[r²SCAN + T-matrix] Ge, point defect Li_Ge, q = -1, spin state 2S = 2 (remark: not checked against measurements; leaves out scattering by the defect's spin or reorientation; rough, as its electronic state depends on the k-points; rough, as an atom is too loosely held to be harmonic): f_res,min from the phonon scattering phase shifts, sharp or broad resonance = 1.4 THz
[r²SCAN + T-matrix] Si, point defect Bi_Si, charge state +1 (remark: not checked against measurements): f_res,min from the phonon scattering phase shifts, sharp or broad resonance = 2.1 THz
[r²SCAN + T-matrix] AlN, point defect As_Al, charge state -1, 1 unpaired electron (remark: not checked against measurements; the defect's scattering is probably a little low; a charged defect's resonance can depend on the cell's size; leaves out scattering by the defect's spin or reorientation): f_res,min from the phonon scattering phase shifts, sharp or broad resonance = 3.2 THz
[r²SCAN + T-matrix] beta-Ga2O3, point defect Y_Ga, oct. Ga site, charge state 0 (remark: not checked against measurements): f_res,min from the phonon scattering phase shifts, sharp or broad resonance = 2.6 THz
[r²SCAN + T-matrix] zinc-blende BP (space group F-43m), point defect W_B, q = +1, spin state 2S = 2 (remark: not checked against measurements; leaves out scattering by the defect's spin or reorientation): f_res,min from the phonon scattering phase shifts, sharp or broad resonance = 2.8 THz
[r²SCAN + T-matrix] monoclinic HfO2 (space group P21/c), point defect P_O, threefold-coordinated O site, charge state +5, P relaxed off-site into an interstitial–vacancy-like configuration (remark: not checked against measurements; the defect's scattering is probably a little low; a charged defect's resonance can depend on the cell's size; the host's anharmonic force constants fit less well than usual): f_res,min from the phonon scattering phase shifts, sharp or broad resonance = 3.0 THz
[r²SCAN + T-matrix] ZnInGaO4 (space group R3m), point defect As_Zn, ordered model, q = +3 (remark: not checked against measurements; the defect's scattering is probably a little low; a charged defect's resonance can depend on the cell's size; the real, disordered material conducts heat much less well): f_res,min from the phonon scattering phase shifts, sharp or broad resonance = 2.2 THz
[PBEsol (partly with r²SCAN force constants) + T-matrix] BN (space group F-43m), point defect Mo_B, q = +1, spin state 2S = 2 (remark: not checked against measurements; the defect's scattering is probably a little low; a charged defect's resonance can depend on the cell's size; leaves out scattering by the defect's spin or reorientation; from a small supercell, whose images affect the defect strongly): f_res,min from the phonon scattering phase shifts, sharp or broad resonance = 4.3 THz
[HSE06 (partly with r²SCAN force constants) + T-matrix] 3C-SiC (space group F-43m), point defect Ba_C, charge state +4 (remark: not checked against measurements; the defect's scattering is probably a little low; a charged defect's resonance can depend on the cell's size; from a small supercell, whose images affect the defect strongly): f_res,min from the phonon scattering phase shifts, sharp or broad resonance = 2.2 THz
[PBEsol (partly with r²SCAN force constants) + T-matrix] wurtzite GaN (space group P63mc), interstitial As, charge +3 (remark: not checked against measurements; the defect's scattering is probably a little low; a charged defect's resonance can depend on the cell's size; rough, as an atom is too loosely held to be harmonic): f_res,min from the phonon scattering phase shifts, sharp or broad resonance = 0.31 THz
[r²SCAN + T-matrix] tetragonal rutile SnO2, point defect P_O, charge state +5, P relaxed off-center, resembling an interstitial–vacancy pair (remark: not checked against measurements; the defect's scattering is probably a little low; a charged defect's resonance can depend on the cell's size; its structure depends on the supercell's size): f_res,min from the phonon scattering phase shifts, sharp or broad resonance = 2.0 THz
[HSE06 (partly with r²SCAN force constants) + T-matrix] C (space group Fd-3m), point defect Ti_C, charge-neutral (remark: not checked against measurements; from a small supercell, whose images affect the defect strongly): f_res,min from the phonon scattering phase shifts, sharp or broad resonance = 7.6 THz